Simulation summary

HSE06 on r2SCAN geometries gives interstitial As at the 90° Shockley partial in Si (Fd-3m) (Burgers vector 1/6⟨112⟩, line along ⟨110⟩, glide plane (111), core structure: glide set, with the single-period reconstruction, one defect per 15.4 Å of line) (remark: the same calculation in r2SCAN missed its lab check; the clean core has a lower form, which was corrected for) an Eb to the dislocation (q = 0, Eb > 0 attractive) of 2.52 eV and an Eb to the dislocation (q = -1, Eb > 0 attractive) of 2.65 eV.